CdZnPt2Sr (I-4m2, #119), lattice parameters set to SrPt2ZnIn values | PBEsol | DOS near E_F (about ±0.2 eV) 0.391 states/eV per atom | directionally averaged bare plasma frequency 5.002 eV | in-plane Drude plasma frequency 4.609 eV | Drude plasma energy ħω_p along the c axis 5.708 eV | ρ × λ (directional average) 15.23 10⁻¹⁶ Ω m² | in-plane ρλ product 18.18 10⁻¹⁶ Ω m²
MgAuCa2 (P4/mmm, #123), lattice parameters set to Ca2AuAg values | rev-vdW-DF2 | DOS near E_F (about ±0.2 eV) 0.722 states/eV per atom | Fermi-surface average of v_F 5.327 10⁵ m/s
CuScSi (P63/mmc, #194), (0001) plane strained biaxially by +1.6%, remaining dimensions unchanged | HSE06 | DOS near E_F (about ±0.2 eV) 0.257 states/eV per atom | strain energy 8.004 meV/atom | average in-plane stress (σ_xx + σ_yy)/2 (tensile > 0) 4.793 GPa
TiZr2NbN4 (Pmm2, #25) | HSE06 | DOS near E_F (about ±0.2 eV) 0.319 states/eV per atom
InB3Sb2As2 (Amm2, #38) | HISS | DOS near E_F (about ±0.2 eV) 0.071 states/eV per atom
La2RhGe (Amm2) | optB88-vdW | DOS near E_F (about ±0.2 eV) 0.914 states/eV per atom | Fermi-surface average of v_F 2.770 10⁵ m/s
Ir2TiY (P4/mmm, #123) | HSE06 | DOS near E_F (about ±0.2 eV) 0.625 states/eV per atom | Fermi-surface average of v_F 3.746 10⁵ m/s
Zn2AuMgSe4 (I-42m, #121), +2.4% isotropic strain within the (001) plane | r²SCAN | DOS near E_F (about ±0.2 eV) 0.680 states/eV per atom | strain energy 4.232 meV/atom | average in-plane stress (σ_xx + σ_yy)/2 (tensile > 0) 1.059 GPa
CuRhScSi2 (I-4m2, #119) | PBEsol | DOS near E_F (about ±0.2 eV) 0.641 states/eV per atom | VRH shear modulus G 53.17 GPa | Young's modulus (Voigt–Reuss–Hill average) 142.8 GPa | C11 191.9 GPa | C12 100.9 GPa | C13 143.1 GPa
AlAgTi (P63/mmc, #194) | r²SCAN (remark: doubtful: the average over energy may be far from the value at the Fermi level itself, and can even change the other way) | DOS near E_F (about ±0.2 eV) 0.905 states/eV per atom
CsCl-type CoSi (Pm-3m), -1.5% biaxial strain in the (001) plane | r2SCAN+SOC | DOS near E_F (about ±0.2 eV) 0.475 states/eV per atom | largest atomic spin magnetic moment 0.866 μB | largest orbital moment magnitude on any atom 0.015 μB
V2Al (Cmcm) | PBEsol | DOS near E_F (about ±0.2 eV) 0.891 states/eV per atom
In2Ga3As3Bi2 (R3m, #160) | rMS-RPBEl (remark: doubtful: the cell isn't fully relaxed) | DOS near E_F (about ±0.2 eV) 0.126 states/eV per atom
GaPtZr4 (I422, #97) | LDA | DOS near E_F (about ±0.2 eV) 0.962 states/eV per atom
SnPb (Pmma, #51) | HSE06 | DOS near E_F (about ±0.2 eV) 0.127 states/eV per atom
dimanganese boride (Mn2B) (I4/mcm, #140) | LDA+SOC | DOS near E_F (about ±0.2 eV) 0.828 states/eV per atom
Ni3FeAl4 (P4/mmm) | AM05 | DOS near E_F (about ±0.2 eV) 0.604 states/eV per atom
Hg2MgS3 (Immm, #71) | r2SCAN+SOC | DOS near E_F (about ±0.2 eV) 0.230 states/eV per atom
SnAgF6 (P-1, #2) | TASK | DOS near E_F (about ±0.2 eV) 0.604 states/eV per atom
Pt3SSe2Te3 (P3m1, #156) | mBEEF (remark: doubtful) | DOS near E_F (about ±0.2 eV) 0.314 states/eV per atom
SnAgMg6 (P4/mmm, #123), lattice parameters set to Mg6InSn values | LDA | DOS near E_F (about ±0.2 eV) 0.349 states/eV per atom
RhSr2 (Fm-3m, #225) | TM (remark: doubtful: the average over energy may be far from the value at the Fermi level itself, and can even change the other way) | DOS near E_F (about ±0.2 eV) 0.981 states/eV per atom
MnV2 (I4/mmm, #139), -1.5% isotropic strain within the (110) plane | LDA | DOS near E_F (about ±0.2 eV) 0.465 states/eV per atom | Fermi-surface average of v_F 5.610 10⁵ m/s | strain energy 6.380 meV/atom | average in-plane stress (σ_xx + σ_yy)/2 (tensile > 0) -6.033 GPa
GaCo3Sc2 (R-3m, #166), -1% uniaxial deformation along [1-100] | optB88-vdW | DOS near E_F (about ±0.2 eV) 1.201 states/eV per atom
Mn3LiS4F2 (P-3m1, #164), +2% uniaxial deformation along [11-20] | LDA+U | DOS near E_F (about ±0.2 eV) 0.216 states/eV per atom | near-E_F spin polarization 99.07 % | largest atomic spin magnetic moment 4.445 μB
ZrHf2N2 (R-3m, #166) | r2SCAN+rVV10 | DOS near E_F (about ±0.2 eV) 0.291 states/eV per atom
Ta2Ti (I4/mmm, #139) | N12 | DOS near E_F (about ±0.2 eV) 1.852 states/eV per atom | Fermi-surface average of v_F 3.398 10⁵ m/s | directionally averaged bare plasma frequency 6.699 eV | in-plane Drude plasma frequency 7.076 eV | Drude plasma energy ħω_p along the c axis 5.873 eV | ρ × λ (directional average) 4.539 10⁻¹⁶ Ω m²
ordered Au2Sn0.5Si0.5Bi2 (Pm, #6), +0.75% isotropic strain within the (001) plane | PBEsol | DOS near E_F (about ±0.2 eV) 0.475 states/eV per atom | strain energy 0.477 meV/atom | average in-plane stress (σ_xx + σ_yy)/2 (tensile > 0) 0.403 GPa
Ga2PdRu (P4/mmm, #123) | LDA (VWN) | DOS near E_F (about ±0.2 eV) 0.362 states/eV per atom
ZnAuTa2 (P4/mmm, #123) | PBEsol | DOS near E_F (about ±0.2 eV) 0.562 states/eV per atom | Fermi-surface average of v_F 5.439 10⁵ m/s | VRH shear modulus G 80.17 GPa | Young's modulus (Voigt–Reuss–Hill average) 211.4 GPa | C11 312.7 GPa | C12 108.2 GPa
ZnSrBaGe (Amm2, #38), lattice parameters set to BaSrSnGe values | HSE12s | DOS near E_F (about ±0.2 eV) 0.610 states/eV per atom | Fermi-surface average of v_F 2.365 10⁵ m/s
AlTa4C2As (P-6m2, #187) | PBEsol | DOS near E_F (about ±0.2 eV) 0.344 states/eV per atom | VRH shear modulus G 127.9 GPa | Young's modulus (Voigt–Reuss–Hill average) 320.0 GPa | C11 353.3 GPa | C12 106.3 GPa | C13 170.2 GPa